Simulation summary

Calculations on O2* → 2 O* on MeCp-precovered Ir(211) (1.6 MeCp nm⁻²) (surface cell area 1.82 nm²) with r2SCAN+rVV10//rev-vdW-DF2 (remark: the same calculation in rev-vdW-DF2 missed its lab check on clean surfaces' barriers; no saddle was found on the path) yield a ΔE from the separately adsorbed products to the top of the proposed path of 2.82 eV.
With r2SCAN+rVV10//rev-vdW-DF2, we obtain for the splitting of an adsorbed O2 molecule into 2 O adatoms on P-precovered Rh(111), P coverage 6.0 nm⁻² (surface cell area 1.01 nm²) (remark: the same calculation in rev-vdW-DF2 missed its lab check on clean surfaces' barriers; no saddle, as the path falls straight to the products; the slab's lower magnetic state isn't used; a reactant or product has no intact minimum) a ΔE from the separately adsorbed products to the top of the proposed path of 3.93 eV and an E_max(proposed path) − E(gas-phase reactant) of -1.09 eV.